Relaxed structures from a DFT study of these cases:
- the reaction Sc(OCH3)* + CH3OH(g) → Sc(OCH3)2* + H* (on O) at a top Sc atom (originally bonded to 5 O) on bare bixbyite Sc2O3(111)
- a top Sc atom (originally bonded to 5 O) carrying 1 OCH3 (the surface has 1 H on its O atoms) on bare bixbyite Sc2O3(111)
- a top Sc atom (originally bonded to 5 O) carrying 2 OCH3 (the surface has 2 H on its O atoms) on bare bixbyite Sc2O3(111)

They can include metastable forms and reference structures, such as a clean host or a free molecule. Learned potentials proposed many of the starting structures, and made any amorphous part.

A slab (C2H8O74Sc48), relaxed in r2SCAN+rVV10 with the first 34 atoms held:
132
Lattice="13.8763 0 0 6.9381 12.0172 0 0 0 27.5" pbc="T T F"
O 6.898 2.085 6
O 8.621 4.931 6
O 5.295 5.001 6
O 10.243 1.831 6.31
O 3.403 2.231 6.31
O 7.169 7.955 6.31
O 14.059 1.939 6.417
O 8.526 10.889 6.417
O 19.044 11.206 6.417
O 15.714 4.765 6.463
O 10.146 8.044 6.463
O 15.769 11.226 6.463
Sc 6.938 4.006 6.726
Sc 1.949 0.896 6.787
Sc 12.126 1.24 6.786
Sc 6.74 9.881 6.786
Sc 5.207 1.409 6.898
Sc 10.053 3.804 6.898
Sc 5.555 6.804 6.898
Sc 8.414 1.132 7.011
Sc 13.979 3.92 7.026
Sc 3.711 4.165 7.011
Sc 8.689 6.721 7.011
Sc 10.282 9.968 7.026
Sc 17.368 10.146 7.026
O 13.538 6.071 7.293
Sc 15.597 6.64 7.262
Sc 11.828 7.207 7.261
O 15.726 8.689 7.293
O 12.365 9.275 7.293
Sc 14.204 10.188 7.261
O 12.027 3.328 7.557
O 18.856 8.752 7.557
O 10.745 11.954 7.557
O 6.599 0.083 7.74
O 10.506 5.679 7.732
O 3.707 6.26 7.748
O 5.358 3.085 8.002
O 8.525 3.114 7.998
O 6.918 5.827 7.999
O 12.243 0.855 8.787
O 1.609 1.039 8.781
O 7.045 10.133 8.762
O 14.195 3.93 9.046
O 10.175 9.764 9.041
O 17.28 10.34 9.044
O 8.817 0.717 9.197
O 3.139 4.032 9.219
O 8.84 7.282 9.195
O 15.403 6.791 9.298
O 12.037 7.297 9.281
O 14.173 9.967 9.28
Sc 19.045 9.234 9.527
Sc 12.334 2.878 9.583
Sc 13.559 5.864 9.605
Sc 12.19 9.366 9.602
Sc 10.213 11.871 9.562
Sc 0.047 0.027 9.7
Sc 15.881 8.839 9.685
Sc 6.952 0.004 9.797
Sc 10.393 6.013 9.761
Sc 17.33 6.027 9.793
Sc 10.619 0.159 10.024
Sc 8.64 2.655 9.976
Sc 1.747 2.769 10.023
Sc 4.92 3.223 9.969
Sc 7.257 6.136 9.963
Sc 8.43 9.121 9.993
O 6.613 2.054 10.296
O 8.781 4.733 10.275
O 5.385 5.255 10.298
O 11.953 4.747 10.37
O 17.662 8.006 10.39
O 11.993 11.305 10.362
O 6.601 8.083 10.511
O 3.542 1.697 10.558
O 10.611 2.238 10.553
O 13.798 1.855 10.766
O 19.38 10.955 10.772
O 8.604 11.159 10.759
O 13.887 6.094 11.606
O 12.287 8.917 11.57
O 15.443 8.986 11.63
H 19.866 10.617 11.593
O 17.083 5.766 11.848
O 10.302 6.36 11.819
O 14.187 11.963 11.844
O 17.081 11.957 11.89
O 8.76 8.702 12.026
O 15.725 3.287 12.062
O 8.391 2.804 12.23
Sc 6.6 1.833 12.323
O 5.049 3.346 12.29
Sc 8.973 4.787 12.3
Sc 5.209 5.395 12.313
O 7.266 5.954 12.265
Sc 12.019 5.357 12.484
Sc 6.8 8.1 12.518
Sc 3.436 1.902 12.558
Sc 17.072 7.945 12.606
Sc 12.396 10.908 12.555
Sc 10.365 1.895 12.71
Sc 15.318 5.28 12.701
Sc 10.75 8.241 12.673
Sc 8.67 10.777 12.747
Sc 14.052 2.023 12.758
Sc 13.884 8.088 12.854
Sc 15.641 10.814 12.898
O 6.64 10.148 12.962
O 1.739 0.796 13.144
O 5.002 0.809 13.109
O 10.671 3.963 13.095
O 5.088 7.269 13.1
O 12.266 1.238 13.171
O 10.544 10.206 13.24
O 17.307 9.751 13.445
O 13.632 4.058 13.548
O 15.497 7.042 13.604
O 12.173 7.093 13.551
O 13.857 9.964 13.604
Sc 18.718 11.212 13.555
O 9.382 0.556 14.116
H 13.195 4.016 14.407
O 19.071 11.415 15.417
C 9.108 0.821 15.482
H 8.07 0.565 15.731
H 9.26 1.883 15.717
H 13.733 0.652 15.828
H 9.772 0.235 16.125
C 12.744 0.35 16.217
H 12.139 1.267 16.302
H 19.842 11.985 17.234

A slab (C2H8O74Sc48), relaxed in r2SCAN+rVV10 with the first 34 atoms held:
132
Lattice="13.8763 0 0 6.9381 12.0172 0 0 0 27.5" pbc="T T F"
O 6.898 2.085 6
O 8.621 4.931 6
O 5.295 5.001 6
O 10.243 1.831 6.31
O 3.403 2.231 6.31
O 7.169 7.955 6.31
O 14.059 1.939 6.417
O 8.526 10.889 6.417
O 19.044 11.206 6.417
O 15.714 4.765 6.463
O 10.146 8.044 6.463
O 15.769 11.226 6.463
Sc 6.938 4.006 6.726
Sc 1.949 0.896 6.787
Sc 12.126 1.24 6.786
Sc 6.74 9.881 6.786
Sc 5.207 1.409 6.898
Sc 10.053 3.804 6.898
Sc 5.555 6.804 6.898
Sc 8.414 1.132 7.011
Sc 13.979 3.92 7.026
Sc 3.711 4.165 7.011
Sc 8.689 6.721 7.011
Sc 10.282 9.968 7.026
Sc 17.368 10.146 7.026
O 13.538 6.071 7.293
Sc 15.597 6.64 7.262
Sc 11.828 7.207 7.261
O 15.726 8.689 7.293
O 12.365 9.275 7.293
Sc 14.204 10.188 7.261
O 12.027 3.328 7.557
O 18.856 8.752 7.557
O 10.745 11.954 7.557
O 6.597 0.083 7.742
O 10.505 5.679 7.734
O 3.707 6.257 7.748
O 5.361 3.085 8.001
O 8.526 3.115 8.002
O 6.921 5.821 7.996
O 12.249 0.882 8.776
O 1.606 1.024 8.787
O 7.072 10.108 8.767
O 14.196 3.928 9.046
O 10.175 9.76 9.043
O 17.249 10.331 9.037
O 8.823 0.713 9.194
O 3.139 4.028 9.219
O 8.841 7.276 9.203
O 15.405 6.785 9.296
O 12.036 7.296 9.281
O 14.172 9.965 9.281
Sc 12.341 2.872 9.578
Sc 13.56 5.863 9.599
Sc 19.051 9.282 9.565
Sc 12.19 9.368 9.599
Sc 10.204 11.872 9.556
Sc 15.887 8.835 9.669
Sc 6.928 12.001 9.75
Sc 6.964 0.003 9.792
Sc 10.397 6.007 9.76
Sc 17.334 6.029 9.786
Sc 7.259 6.119 9.947
Sc 10.668 0.122 10.034
Sc 8.654 2.634 9.968
Sc 1.741 2.748 10.009
Sc 4.916 3.218 9.96
Sc 8.434 9.116 9.999
O 6.621 2.057 10.296
O 8.782 4.722 10.285
O 5.387 5.246 10.3
O 11.954 4.75 10.372
O 17.66 8.005 10.399
O 11.996 11.305 10.363
O 6.609 8.06 10.523
O 3.547 1.693 10.558
O 10.622 2.237 10.56
O 19.342 10.97 10.712
O 13.797 1.856 10.775
O 8.621 11.144 10.781
O 13.887 6.1 11.603
O 12.284 8.913 11.57
O 15.438 8.987 11.623
O 17.085 5.758 11.845
O 10.298 6.365 11.82
O 14.188 11.967 11.854
O 17.054 11.974 11.896
H 6.229 10.471 11.989
O 15.727 3.282 12.064
O 8.745 8.709 12.078
Sc 6.592 1.836 12.314
O 8.396 2.787 12.269
O 5.046 3.342 12.296
Sc 8.977 4.778 12.303
Sc 5.192 5.379 12.31
O 7.266 5.945 12.277
Sc 12.023 5.361 12.474
Sc 6.814 8.013 12.5
Sc 12.409 10.912 12.544
Sc 3.437 1.907 12.554
Sc 17.078 7.938 12.59
Sc 10.385 1.916 12.684
Sc 15.316 5.276 12.692
Sc 10.757 8.234 12.678
Sc 8.73 10.794 12.75
Sc 14.058 2.025 12.757
Sc 13.886 8.081 12.848
O 6.585 10.191 12.903
Sc 15.637 10.776 12.86
O 5 0.806 13.107
O 10.676 3.975 13.092
O 5.09 7.254 13.11
O 1.75 0.794 13.155
O 12.265 1.274 13.186
O 10.563 10.209 13.249
O 17.294 9.735 13.436
O 13.632 4.063 13.541
O 15.499 7.036 13.595
O 12.174 7.091 13.555
O 13.86 9.956 13.599
Sc 18.58 11.301 13.638
O 9.624 0.448 14.181
H 13.183 4.021 14.393
O 19.134 11.247 15.435
C 9.368 0.7 15.552
H 8.416 1.232 15.682
H 10.166 1.306 15.997
H 16.25 11.78 16.115
C 19.297 11.371 16.801
H 12.51 0.403 17.099
H 6.294 10.804 17.152
H 18.423 10.995 17.351

A slab (C2H8O74Sc48), relaxed in r2SCAN+rVV10 with the first 34 atoms held:
132
Lattice="13.8763 0 0 6.9381 12.0172 0 0 0 27.5" pbc="T T F"
O 6.898 2.085 6
O 8.621 4.931 6
O 5.295 5.001 6
O 10.243 1.831 6.31
O 3.403 2.231 6.31
O 7.169 7.955 6.31
O 14.059 1.939 6.417
O 8.526 10.889 6.417
O 19.044 11.206 6.417
O 15.714 4.765 6.463
O 10.146 8.044 6.463
O 15.769 11.226 6.463
Sc 6.938 4.006 6.726
Sc 1.949 0.896 6.787
Sc 12.126 1.24 6.786
Sc 6.74 9.881 6.786
Sc 5.207 1.409 6.898
Sc 10.053 3.804 6.898
Sc 5.555 6.804 6.898
Sc 8.414 1.132 7.011
Sc 13.979 3.92 7.026
Sc 3.711 4.165 7.011
Sc 8.689 6.721 7.011
Sc 10.282 9.968 7.026
Sc 17.368 10.146 7.026
O 13.538 6.071 7.293
Sc 15.597 6.64 7.262
Sc 11.828 7.207 7.261
O 15.726 8.689 7.293
O 12.365 9.275 7.293
Sc 14.204 10.188 7.261
O 12.027 3.328 7.557
O 18.856 8.752 7.557
O 10.745 11.954 7.557
O 6.6 0.083 7.743
O 10.5 5.677 7.748
O 3.708 6.261 7.744
O 5.365 3.083 8.002
O 8.528 3.121 8.004
O 6.92 5.829 7.998
O 12.246 0.862 8.784
O 1.605 1.03 8.781
O 7.043 10.134 8.766
O 14.198 3.934 9.047
O 10.172 9.763 9.042
O 17.275 10.336 9.036
O 8.82 0.727 9.179
O 3.145 4.025 9.208
O 8.84 7.281 9.212
O 15.403 6.789 9.287
O 12.024 7.298 9.28
O 14.175 9.967 9.282
Sc 19.044 9.233 9.527
Sc 12.35 2.884 9.591
Sc 13.554 5.875 9.586
Sc 12.187 9.368 9.605
Sc 10.212 11.869 9.561
Sc 0.049 0.035 9.72
Sc 15.881 8.83 9.679
Sc 6.956 0.002 9.804
Sc 10.393 6.013 9.782
Sc 17.324 6.018 9.794
Sc 10.62 0.152 9.976
Sc 8.641 2.656 9.974
Sc 1.756 2.763 10.025
Sc 4.921 3.217 9.97
Sc 7.242 6.145 9.956
Sc 8.427 9.126 10.003
O 6.631 2.06 10.302
O 8.762 4.734 10.295
O 5.383 5.254 10.295
O 11.958 4.75 10.384
O 17.659 8.002 10.381
O 11.998 11.306 10.36
O 3.555 1.683 10.545
O 6.594 8.084 10.517
O 10.616 2.242 10.574
O 13.791 1.866 10.77
O 19.357 10.965 10.758
O 8.602 11.158 10.769
O 13.88 6.208 11.561
O 12.263 8.919 11.57
O 15.448 8.983 11.628
H 19.795 10.655 11.606
O 17.077 5.762 11.839
O 17.004 11.94 11.82
O 10.292 6.295 11.869
O 14.185 11.965 11.853
O 1.92 3.281 12.028
O 8.748 8.692 12.035
Sc 6.595 1.836 12.328
O 8.422 2.804 12.27
O 5.062 3.34 12.282
Sc 8.911 4.827 12.301
Sc 5.172 5.385 12.309
O 7.263 5.941 12.276
Sc 12.168 5.37 12.488
Sc 6.782 8.122 12.526
Sc 3.415 1.887 12.555
Sc 17.064 7.908 12.603
Sc 12.389 10.91 12.561
Sc 10.338 1.735 12.657
Sc 15.243 5.231 12.685
Sc 10.739 8.235 12.677
Sc 13.998 2.133 12.779
Sc 13.888 8.08 12.847
Sc 8.655 10.81 12.766
Sc 15.639 10.76 12.875
O 6.626 10.151 12.992
O 1.721 0.821 13.147
O 5.009 0.809 13.114
O 5.089 7.256 13.108
O 12.223 1.202 13.19
O 10.53 10.204 13.244
O 10.646 3.942 13.337
O 13.578 4.091 13.256
O 17.329 9.734 13.426
O 15.483 7.019 13.588
O 12.183 7.1 13.551
O 13.858 9.962 13.6
Sc 18.737 11.178 13.71
O 9.494 0.428 14.144
H 11.03 3.855 14.217
C 9.26 0.683 15.517
O 19.095 11.227 15.546
H 8.314 1.22 15.665
H 10.071 1.281 15.95
H 16.149 11.764 16.081
C 19.248 11.481 16.896
H 12.469 0.535 17.089
H 20.11 10.941 17.308
H 18.362 11.169 17.466

A slab (C2H8O74Sc48), relaxed in r2SCAN+rVV10 with the first 34 atoms held:
132
Lattice="13.8763 0 0 6.9381 12.0172 0 0 0 27.5" pbc="T T F"
O 6.898 2.085 6
O 8.621 4.931 6
O 5.295 5.001 6
O 10.243 1.831 6.31
O 3.403 2.231 6.31
O 7.169 7.955 6.31
O 14.059 1.939 6.417
O 8.526 10.889 6.417
O 19.044 11.206 6.417
O 15.714 4.765 6.463
O 10.146 8.044 6.463
O 15.769 11.226 6.463
Sc 6.938 4.006 6.726
Sc 1.949 0.896 6.787
Sc 12.126 1.24 6.786
Sc 6.74 9.881 6.786
Sc 5.207 1.409 6.898
Sc 10.053 3.804 6.898
Sc 5.555 6.804 6.898
Sc 8.414 1.132 7.011
Sc 13.979 3.92 7.026
Sc 3.711 4.165 7.011
Sc 8.689 6.721 7.011
Sc 10.282 9.968 7.026
Sc 17.368 10.146 7.026
O 13.538 6.071 7.293
Sc 15.597 6.64 7.262
Sc 11.828 7.207 7.261
O 15.726 8.689 7.293
O 12.365 9.275 7.293
Sc 14.204 10.188 7.261
O 12.027 3.328 7.557
O 18.856 8.752 7.557
O 10.745 11.954 7.557
O 6.6 0.083 7.742
O 10.501 5.677 7.748
O 3.708 6.261 7.744
O 5.365 3.083 8.003
O 8.528 3.12 8.004
O 6.92 5.829 7.997
O 12.243 0.86 8.787
O 1.605 1.03 8.781
O 7.043 10.134 8.766
O 14.197 3.934 9.047
O 10.172 9.763 9.041
O 17.277 10.338 9.038
O 8.821 0.726 9.184
O 3.144 4.026 9.208
O 8.84 7.281 9.209
O 15.403 6.789 9.288
O 12.024 7.298 9.28
O 14.174 9.967 9.281
Sc 19.044 9.232 9.526
Sc 12.349 2.884 9.593
Sc 13.554 5.875 9.586
Sc 12.187 9.368 9.604
Sc 10.211 11.87 9.561
Sc 0.05 0.036 9.719
Sc 15.881 8.831 9.681
Sc 6.953 0.003 9.801
Sc 10.393 6.014 9.781
Sc 17.324 6.018 9.794
Sc 10.621 0.153 9.984
Sc 8.64 2.657 9.976
Sc 1.755 2.764 10.026
Sc 4.921 3.216 9.972
Sc 7.242 6.144 9.953
Sc 8.428 9.126 10.001
O 6.629 2.058 10.303
O 8.762 4.736 10.292
O 5.383 5.254 10.296
O 11.957 4.749 10.384
O 17.659 8.002 10.382
O 11.997 11.305 10.359
O 3.555 1.684 10.545
O 6.595 8.083 10.514
O 10.613 2.24 10.577
O 13.789 1.865 10.772
O 19.364 10.96 10.763
O 8.602 11.157 10.766
O 13.881 6.209 11.561
O 12.264 8.918 11.568
O 15.447 8.985 11.628
H 19.822 10.643 11.599
O 17.077 5.763 11.84
O 17.028 11.932 11.839
O 14.186 11.962 11.846
O 10.294 6.296 11.867
O 1.92 3.283 12.029
O 8.753 8.689 12.03
Sc 6.599 1.833 12.331
O 8.42 2.812 12.26
O 5.065 3.34 12.283
Sc 8.912 4.83 12.299
Sc 5.171 5.385 12.31
O 7.263 5.944 12.275
Sc 12.168 5.369 12.489
Sc 6.789 8.114 12.522
Sc 3.415 1.888 12.555
Sc 17.06 7.909 12.602
Sc 12.388 10.909 12.558
Sc 10.329 1.742 12.665
Sc 15.242 5.231 12.685
Sc 10.741 8.233 12.676
Sc 13.994 2.133 12.782
Sc 13.888 8.081 12.845
Sc 8.66 10.809 12.764
Sc 15.629 10.77 12.884
O 6.636 10.144 12.99
O 1.72 0.819 13.141
O 5.009 0.808 13.109
O 5.089 7.26 13.106
O 12.217 1.21 13.199
O 10.532 10.203 13.243
O 10.642 3.946 13.339
O 13.578 4.093 13.255
O 17.319 9.734 13.438
O 12.184 7.1 13.55
O 15.483 7.02 13.589
O 13.854 9.963 13.601
Sc 18.736 11.167 13.652
O 9.393 0.476 14.122
H 11.02 3.856 14.222
C 9.15 0.741 15.491
O 18.948 11.158 15.527
H 8.392 1.527 15.616
H 10.07 1.056 15.996
H 15.724 11.861 16.001
H 17.766 9.704 16.401
C 18.49 10.489 16.659
H 19.321 10.018 17.201
H 18.001 11.182 17.359

A slab (C2H8O74Sc48), relaxed in r2SCAN+rVV10 with the first 34 atoms held:
132
Lattice="13.8763 0 0 6.9381 12.0172 0 0 0 27.5" pbc="T T F"
O 6.898 2.085 6
O 8.621 4.931 6
O 5.295 5.001 6
O 10.243 1.831 6.31
O 3.403 2.231 6.31
O 7.169 7.955 6.31
O 14.059 1.939 6.417
O 8.526 10.889 6.417
O 19.044 11.206 6.417
O 15.714 4.765 6.463
O 10.146 8.044 6.463
O 15.769 11.226 6.463
Sc 6.938 4.006 6.726
Sc 1.949 0.896 6.787
Sc 12.126 1.24 6.786
Sc 6.74 9.881 6.786
Sc 5.207 1.409 6.898
Sc 10.053 3.804 6.898
Sc 5.555 6.804 6.898
Sc 8.414 1.132 7.011
Sc 13.979 3.92 7.026
Sc 3.711 4.165 7.011
Sc 8.689 6.721 7.011
Sc 10.282 9.968 7.026
Sc 17.368 10.146 7.026
O 13.538 6.071 7.293
Sc 15.597 6.64 7.262
Sc 11.828 7.207 7.261
O 15.726 8.689 7.293
O 12.365 9.275 7.293
Sc 14.204 10.188 7.261
O 12.027 3.328 7.557
O 18.856 8.752 7.557
O 10.745 11.954 7.557
O 6.596 0.079 7.739
O 10.511 5.675 7.735
O 3.707 6.26 7.742
O 5.364 3.081 8
O 8.523 3.109 7.999
O 6.913 5.82 7.99
O 12.224 0.867 8.786
O 1.586 1.031 8.776
O 7.008 10.155 8.776
O 14.198 3.933 9.046
O 10.176 9.77 9.032
O 17.277 10.326 9.046
O 8.807 0.713 9.191
O 3.14 4.027 9.201
O 8.843 7.272 9.176
O 15.411 6.798 9.296
O 12.04 7.293 9.281
O 14.165 9.954 9.3
Sc 10.205 11.875 9.547
Sc 12.341 2.895 9.591
Sc 13.551 5.874 9.606
Sc 19.091 9.237 9.578
Sc 15.888 8.848 9.677
Sc 12.163 9.34 9.664
Sc 0.019 0.017 9.758
Sc 10.407 6.02 9.78
Sc 17.33 6.012 9.766
Sc 13.864 12.013 9.778
Sc 10.616 0.159 9.945
Sc 7.257 6.134 9.944
Sc 8.633 2.664 9.979
Sc 1.75 2.754 10
Sc 4.922 3.215 9.957
Sc 8.421 9.122 9.954
O 6.613 2.04 10.299
O 8.803 4.729 10.274
O 5.371 5.243 10.275
O 11.968 4.74 10.38
O 17.665 7.995 10.395
O 11.981 11.296 10.382
O 3.561 1.691 10.533
O 10.603 2.206 10.584
O 6.641 8.049 10.561
O 13.785 1.876 10.779
O 19.354 10.966 10.822
O 8.614 11.215 10.75
O 13.882 6.209 11.58
O 12.233 8.902 11.631
O 15.552 9.058 11.676
O 10.313 6.341 11.827
O 14.185 11.934 11.826
O 17.095 5.793 11.851
O 8.8 8.834 11.887
O 17.089 11.873 11.871
O 1.932 3.295 12.007
O 8.397 2.798 12.204
O 7.239 5.86 12.201
Sc 6.599 1.825 12.325
O 5.073 3.347 12.295
Sc 9.011 4.811 12.308
Sc 5.204 5.39 12.286
Sc 3.438 1.909 12.537
Sc 17.089 7.811 12.508
Sc 12.103 5.285 12.562
Sc 12.354 10.863 12.552
Sc 10.316 1.937 12.705
Sc 15.231 5.234 12.687
Sc 7.099 7.864 12.666
Sc 8.793 10.821 12.72
Sc 18.827 11.231 12.712
Sc 14.052 2.161 12.765
Sc 13.829 8.052 12.839
Sc 10.591 8.133 12.879
Sc 15.518 10.842 12.87
O 5.007 0.794 13.089
O 10.654 3.9 13.1
O 5.159 7.321 13.092
O 1.749 0.836 13.157
O 12.264 1.099 13.154
O 13.638 4.074 13.284
O 10.555 10.205 13.318
O 6.805 10.127 13.409
O 15.52 7.049 13.574
O 12.188 7.06 13.6
O 17.425 9.808 13.61
O 13.86 9.956 13.62
O 9.139 0.623 14.054
O 8.74 7.567 14.061
C 6.908 10.258 14.833
H 8.878 0.825 14.955
H 8.743 7.206 14.95
C 17.44 9.533 15.016
H 18.133 8.715 15.233
H 7.952 10.395 15.152
H 20.224 11.132 15.191
H 6.532 9.364 15.338
H 16.442 9.233 15.354
H 17.742 10.422 15.583
